formula  space group  case  functional  remark  result  observed
monoclinic AuRbBr3  C2/m  -  HSE06@PBE  -  theoretical minimum direct energy gap 1.416 eV  -
rhombohedral AlLaO3  -  -  DFT-PBE  -  theoretical VBM–CBM gap 4.00 eV  band gap = 5.6 eV (perovskite)
rhombohedral Ti4C3N  R-3m  neutral nitrogen on the carbon site (NC) (site 2 of 2), 32-atom cell, from the pure elements  PET-OMat-S (machine-learned potential)  -  E_form -2.07 eV  -
Ti  Fm-3m  (001) surface, 6.1 Å film  DFT-PBEsol  -  mean nearest-neighbor separation 2.764 angstrom; distance between the top and bottom atomic planes of the slab 3.764 angstrom; shortest interatomic contact 2.764 angstrom  -
hexagonal MoNbSe4  P-6m2  tellurium on the selenium site (TeSe) (next to 3 Nb), 1 in 16  GFN1-xTB (tight binding)  doubtful: it relaxed to a cell whose proportions differ from the given one's by over 8%  density of states within about 0.4 eV of the Fermi energy 0.533 states/eV per atom  -
trigonal AlCaLiF6  P312  (11-20) surface plane, 10.0 Å film  PBE+D3  -  E_vac − E_VBM 8.62 eV  -
NiTi  -  (010) film, about 10 Å thick  DFT-PBEsol  -  density of states within about 0.2 eV of the Fermi energy 1.015 states/eV per atom  -
monoclinic AlGa2InP4  Cm  germanium on the gallium site (GeGa) (site 2 of 2), 12.5% Ge  DFT-r2SCAN  -  lattice constant a 14.60 angstrom; b 3.922 angstrom; unit cell dimension c 6.841 angstrom; mean distance between the dopant and its 4 nearest neighbours 2.428 angstrom; ΔV/V (per-atom volumes) 0.401 %  -
orthorhombic W3NbSe8  Pmm2  phosphorus on the selenium site (PSe) (site 1 of 4), 6.25% P  optB88-vdW  -  density of states within about 0.4 eV of the Fermi energy 0.421 states/eV per atom  -
2H-NbS2  P63/mmc  -  PBE+D3(BJ)  -  formation energy per atom -1.16 eV atom⁻¹  NbS2 (phase not stated): formation enthalpy = -356 kJ/mol (298.15 K)
B20 MnSi  -  (001) surface plane, 4.5 Å film  DFT-PBEsol  -  vacuum work function 4.49 eV  -
orthorhombic NbMo2VO8  Pmmm  -  DFT-PBEsol  doubtful  density of states within about 0.4 eV of the Fermi energy 0.570 states/eV per atom  -
rhombohedral Bi2Te3  R-3m  -  r2SCAN+D3(BJ)  -  lattice constant a 4.394 angstrom; unit cell dimension c 31.35 angstrom; D_calc 7.611 g cm⁻³; mean nearest-neighbor separation 3.100 angstrom; average interlayer distance d 10.45 angstrom  a = 4.386 Å (tetradymite type), density = 7.856 g/cm³
cubic TiO2  Fd-3m  nitrogen on the oxygen site (NO), 1 in 16  DFT-PBEsol  -  total spin magnetic moment of the cell 1 μB; largest local magnetic moment (spin contribution) 0.511 μB  -
monoclinic Sn2GeC3N8  Pm  -  PET-OMat-S+D3(BJ) (machine-learned potential)  -  Γ-point frequency of the computational cell's topmost phonon branch 1245 cm^-1  -
tetragonal Al3CuLa  I4mm  (100) surface plane, 8.5 Å film  DFT-PBEsol  -  density of states within about 0.2 eV of the Fermi energy 0.632 states/eV per atom  -
triclinic AlGaAs2  P1  neutral arsenic on the gallium site (AsGa) (site 3 of 3), 24-atom cell, from the pure elements  DFT (LDA)  -  E_form 1.97 eV  -
damiaoite (In2Pt)  -  -  DFT-r2SCAN  -  density of states within about 0.4 eV of the Fermi energy 0.403 states/eV per atom  -
skutterudite-type NiP3  -  neutral nickel-site vacancy (VNi), 32-atom cell, Ni-rich  DFT (LDA)  doubtful: it includes the strain energy of another functional's geometry  E_form 3.01 eV  -
rhombohedral TiMg2GeO6  R3  neutral magnesium on the germanium site (MgGe), 40-atom cell, from the pure elements  SevenNet-0+D3(BJ) (machine-learned potential)  -  E_form 1.37 eV  -
monoclinic Zn2Li4SiGeO8  Pm  -  DFT-PBEsol  -  mean interatomic distance between zinc and its 4 nearest neighbouring atoms 1.971 angstrom  -
monoclinic B2Nb2S7O  Cm  -  MACE-MPA-0 (machine-learned potential)  -  average volume per atom 17.6 Å3/atom  -
tetragonal CoPtGeSi  P4mm  -  vdW-DF-C09  doubtful: it includes the strain energy of another functional's geometry  formation energy per atom -0.29 eV atom⁻¹  -
cubic TaZrBa2O6  Fm-3m  -  DFT (LDA)  -  bulk modulus B 192 GPa  -